Simulation summary

| Crystal | Space group | Theory | Result |
|---|---|---|---|
| Nb₅Ru | P4/mmm | DFT-PBEsol | V/N 16.8 A^3/atom |
| In₃AlGaP₅ | C222₁ | DFT-r2SCAN | direction-averaged hole mass mh (harmonic mean) 0.242 m_0; alloy formation enthalpy from the I-4m2 parent compounds In₃Ga₂P₅ and In₃Al₂P₅ 1.062 meV atom⁻¹ |